Calculated properties

Compound & System & Theory & Remark & Increase in s-electron count within the atomic sphere relative to the same atom without the defect \\
\hline
a-InGaZnO₄ (cooling rate 270 K/ps) & In atom (with a share of the trapped electrons; neighbours O at 2.11, 2.14 and 2.37 Å; nearest metal In at 3.08 Å; 1.81 Å from the defect) at an O vacancy (charge 0; the missing O was bonded to 2 In and 1 Ga; nearest metals In at 1.7 Å, In at 1.8 Å, Ga at 2.4 Å, Ga at 3.5 Å and In at 3.7 Å) & DFT (r2SCAN) & a learned potential made the glass; includes a lasting rearrangement of the glass & 0.18 \\